bixbyite In2O3 in Ia-3, Mg on In's site next to N on O's site, charge +2, spin 1, on the In site with 6 O at a mean 2.19 Å, about C1 symmetry, nucleus: In with 5 O at 2.09 to 2.19 Å and 1 N at 2.55 Å, 2.55 Å from the atom with the most spin by r2SCAN on HSE06 geometries => ¹¹⁵In nuclear quadrupole coupling constant 267 MHz, Voronoi atomic spin population ρ 0.015 electrons